- a-ZrO2/a-Al2O3 interface with a nearby oxygen vacancy, 5.4 Å into the amorphous ZrO2 from interface 1, total charge 0, reaction: the O vacancy + H2 → 2 H on its cations: r2SCAN+rVV10 (remark: one path at one site in one model; the H2 is bound to the site; not checked against measurements) energy of the final state relative to the neutral site alone and H2 in the gas -1.67 eV